r²SCAN+rVV10 gives the reaction Hf(MeCp)2Me(OMe) → C14H19HfO* + H* (by C-H scission; Hf(MeCp)2Me(OMe) = methoxo(methyl)bis(methylcyclopentadienyl)hafnium) at a full inhibitor layer of 3-hexyne (bound by hexyne → C6H9* + ½ H2; 3.2 per nm²), less one molecule per cell, on bare Ru(0001) (1.57 nm² cell) (remark: not checked against measurements) a transition-state level, with the zero of energy at the separated reactants of 0.23 eV, an activation barrier from the adsorbed state of 0.92 eV, a transition-state energy difference between the inhibited and uninhibited surfaces (inhibited − uninhibited, each at its best site) of 2.55 eV and an energy of the adsorbed products relative to the separated reactants of -0.44 eV. ωB97M-V//r²SCAN+rVV10 predicts that the reaction O-H* + Ru(EtCp)2 → O-Ru(EtCp)* + EtCpH (Ru(EtCp)2 = bis(ethylcyclopentadienyl)ruthenium) at a full inhibitor layer of (3-aminopropyl)triethoxysilane (bound by APTES + H* → SiC7H18NO2* + C2H6O; 1.4 per nm²), less one molecule per cell, on amorphous SiO2 with 4.1 OH per nm² (1.45 nm² cell) (remark: not checked against measurements; one patch of a glass that a learned potential made; the slab has a lower form) has a transition-state level, with the zero of energy at the separated reactants of 1.46 eV, an activation barrier from the adsorbed state of 2.76 eV, an energy of the adsorbed products relative to the separated reactants of 0.45 eV and a ΔE_rxn (separated reactants → separated products) of 1.96 eV. ωB97M-V//r²SCAN+rVV10 predicts that the reaction O-H* + HfCp(NMe2)3 → O-Hf(NMe2)3* + CpH (HfCp(NMe2)3 = (cyclopentadienyl)tris(dimethylamido)hafnium) on monoclinic ZrO2(-111), hydroxylated (4.5 bridging OH per nm²) (1.33 nm² cell) (remark: r2SCAN+rVV10 missed its lab check on barriers; other bonds change too) has a transition-state level, with the zero of energy at the separated reactants of -0.85 eV. r²SCAN+rVV10 gives the reaction Si-O + HF → Si-F + H-O of one molecule with one Si-O bond in organosilicate glass (SiCOH) with two methyl groups to three Si (modelled as Si27C18O45H54) (at one 1.64 Å bond picked for a low product, with the attacked Si bonded to 3 O and 1 C, and the leaving O to 2 Si at an angle of 134° to the bond) (remark: barely checked against measurements; the glass is a bond-switching model; probably about 0.2 eV too low, to judge by coupled cluster on molecules) a ΔE‡ (relative to the separated gas molecule and glass) of 0.76 eV and an activation barrier ΔE‡ referenced to the molecule's most stable precursor state at the bond of 1.16 eV. r²SCAN+rVV10 gives the reaction Mo(NtBu)2(NMe2)2 → Mo(NtBu)2(NMe2)* + NMe2* (Mo(NtBu)2(NMe2)2 = bis(tert-butylimido)bis(dimethylamido)molybdenum) at a full inhibitor layer of ethanol (bound by EtOH → C2H5O* + ½ H2; 6.7 per nm²) on bare TiN(100) (1.78 nm² cell) (remark: not checked against measurements; from a constrained structure, not a true saddle) a transition-state level, with the zero of energy at the separated reactants of 3.20 eV, an activation barrier from the adsorbed state of 3.85 eV and a transition-state energy difference between the inhibited and uninhibited surfaces (inhibited − uninhibited, each at its best site) of 6.23 eV. rev-vdW-DF2//r²SCAN+rVV10 predicts that the reaction O-H* + Mo(MeCp)(CO)2(NO) → O-Mo(CO)2(NO)* + MeCpH (Mo(MeCp)(CO)2(NO) = dicarbonyl(methylcyclopentadienyl)(nitrosyl)molybdenum) at a full inhibitor layer of bis(dimethylamino)dimethylsilane (bound by SiMe2(NMe2)2 + H* → SiC4H12N* + C2H7N; 1.8 per nm²), less one molecule per cell, on OH-terminated amorphous Al2O3 (7.2 OH nm⁻²) (1.11 nm² cell) (remark: not checked against measurements; one patch of a glass that a learned potential made; the slab has a lower form) has a transition-state level, with the zero of energy at the separated reactants of 0.61 eV, an activation barrier from the adsorbed state of 1.48 eV, a transition-state energy difference between the inhibited and uninhibited surfaces (inhibited − uninhibited, each at its best site) of 0.30 eV, an energy of the adsorbed products relative to the separated reactants of 0.30 eV and a ΔE_rxn (separated reactants → separated products) of 0.76 eV. r²SCAN+rVV10 predicts that the reaction Si-N + NH3 → Si-NH2 + H-N of one molecule with one Si-N bond in Si4O5N2 in the amorphous state (at one 1.71 Å bond picked as typical, with the attacked Si bonded to 4 N, and the leaving N to 3 Si at angles of 113° and 129° to the bond) (remark: barely checked against measurements; a learned potential made the glass; other bonds change too; probably about 0.2 eV too low, to judge by coupled cluster on molecules; the attacked bond doesn't fully break) has a ΔE‡ (relative to the separated gas molecule and glass) of 2.13 eV. r²SCAN+rVV10 predicts that the reaction Ru(EtCp)2 → C14H17Ru* + H* (by C-H scission; Ru(EtCp)2 = bis(ethylcyclopentadienyl)ruthenium) on bare W(110) (1.13 nm² cell) (remark: this method missed its lab check on barriers; crowded by its periodic images) has a transition-state level, with the zero of energy at the separated reactants of -4.02 eV. r²SCAN+rVV10 gives the reaction N-H* + Ru(tmm)(CO)3 → N-Ru(CO)3(tmm·H)* (Ru(tmm)(CO)3 = tricarbonyl(trimethylenemethane)ruthenium) at a full inhibitor layer of benzoic acid (bound by PhCOOH + NH2* → C7H5O2* + NH3; 4.3 per nm²), less one molecule per cell, on amorphous Si3N4 with 4.3 NH2 and 4.3 NH per nm² (1.16 nm² cell) (remark: not checked against measurements; from a constrained structure, not a true saddle; its edge-sharing tetrahedra may be unusually reactive; one patch of a glass that a learned potential made; the slab has a lower form; the true top may be higher) a transition-state level, with the zero of energy at the separated reactants of 2.16 eV, an activation barrier from the adsorbed state of 2.74 eV and a transition-state energy difference between the inhibited and uninhibited surfaces (inhibited − uninhibited, each at its best site) of 1.79 eV. r²SCAN+rVV10 gives the reaction MoOF4 → MoOF4* (between the inhibitors) at a full inhibitor layer of butanethiol (bound by BuSH → C4H9S* + ½ H2; 5.9 per nm²), less one molecule per cell, on clean Mo(110) (1.54 nm² cell) (remark: not checked against measurements; the inhibitors move aside, over an unknown barrier; the top may be a constrained point on the way into the layer) a transition-state level, with the zero of energy at the separated reactants of -1.38 eV. r²SCAN+rVV10 gives the reaction SiH2(g) + H* → SiH3* (insertion in a surface bond) at a surface Si atom at a step's edge on hydrogen-terminated 4H-SiC (000-1) with bilayer-height steps (2.62 nm² cell) (remark: not checked against measurements; a structure isn't fully relaxed) a ΔE‡ measured from the infinitely separated reactants of -0.99 eV. optB88-vdW//r²SCAN+rVV10 predicts that the reaction MoO2Cl2 → MoO2Cl* + Cl* at a full inhibitor layer of ethanol (bound by EtOH → C2H5O* + ½ H2; 4.2 per nm²) on clean Pt(111) (1.67 nm² cell) (remark: not checked against measurements; the inhibitors move aside, over an unknown barrier; the reference layer relaxed to a lower form; the top may be a constrained point on the way into the layer) has a transition-state level, with the zero of energy at the separated reactants of 0.29 eV and a transition-state energy difference between the inhibited and uninhibited surfaces (inhibited − uninhibited, each at its best site) of 1.40 eV. ωB97M-V//r²SCAN+rVV10 gives the reaction HfCl4 → HfCl3* + Cl* at a full inhibitor layer of butylphosphonic acid (bound by BuPO3H2 + OH* → PC4H10O3* + H2O; 3.3 per nm²), less one molecule per cell, on OH-terminated amorphous HfO2 (6.7 OH nm⁻²) (1.19 nm² cell) (remark: not checked against measurements; an unconfirmed saddle; one patch of a glass that a learned potential made) a transition-state level, with the zero of energy at the separated reactants of -1.88 eV, an activation barrier from the adsorbed state of 0.20 eV and a transition-state energy difference between the inhibited and uninhibited surfaces (inhibited − uninhibited, each at its best site) of 0.67 eV. HSE06-D3(BJ)//r²SCAN+rVV10 gives the reaction HfCl4 → HfCl3* + Cl* at a full inhibitor layer of acetic acid (bound by AcOH + OH* → C2H3O2* + H2O; 5.7 per nm²), less one molecule per cell, on wurtzite CoO(0001) with 5.7 bridging OH per nm² (a model of cobalt's native oxide) (1.40 nm² cell) (remark: not checked against measurements; from a constrained structure, not a true saddle) a transition-state level, with the zero of energy at the separated reactants of -1.92 eV, an activation barrier from the adsorbed state of 0.29 eV and a transition-state energy difference between the inhibited and uninhibited surfaces (inhibited − uninhibited, each at its best site) of 1.05 eV. r²SCAN+rVV10 predicts that the reaction Si-C + NH3 → Si-NH2 + H-C of one molecule with one Si-C bond in hydrogenated amorphous silicon carbon nitride (SiCN:H) with 21 at.% H (model composition Si46N32C26H28) (at one 1.91 Å bond picked for a low product, with the attacked Si bonded to 2 N and 2 C, and the leaving C to 1 H and 3 Si at angles of 84°, 114° and 122° to the bond) (remark: barely checked against measurements; the glass is a bond-switching model; this glass's gap and easiest reactions may be those of defects; probably about 0.2 eV too low, to judge by coupled cluster on molecules) has a ΔE‡ (relative to the separated gas molecule and glass) of 1.27 eV and an activation barrier ΔE‡ referenced to the molecule's most stable precursor state at the bond of 0.74 eV. rev-vdW-DF2 on r²SCAN+rVV10 geometries predicts that the reaction B-N + NH3 → B-NH2 + H-N of one molecule with one B-N bond in Si28B24N54C8H10 model of amorphous SiBCN with 8 at.% hydrogen (at one 1.44 Å bond picked as typical, with the attacked B bonded to 2 N and 1 C, and the leaving N to 2 B and 1 Si at angles of 98° and 129° to the bond) (remark: barely checked against measurements; the glass is a bond-switching model; this glass's gap and easiest reactions may be those of defects; probably about 0.2 eV too low, to judge by coupled cluster on molecules; the attacked bond doesn't fully break) has a ΔE‡ (relative to the separated gas molecule and glass) of 0.94 eV and an activation barrier ΔE‡ referenced to the molecule's most stable precursor state at the bond of 1.18 eV.